First-principles data

Crystal, Theory, C-C distance in the transition state (breaking bond) [Å], Magnitude of the transition state's imaginary frequency (rigid slab) [cm-1], Net Bader charge on the adsorbate in the transition state [e], Zero-point correction to the forward barrier [eV]
breakdown of CH2C(C)C(C)CHCHC already adsorbed on ruthenium (0001) into CH2C(C)CCHCHC* and adsorbed C, rev-vdW-DF2, 2.47, 24, -1.69, -0.07
CH2CCCH* dissociation into CH2CC* and CH* on Rh(211), rev-vdW-DF2, 1.90, 472, -0.64, -0.06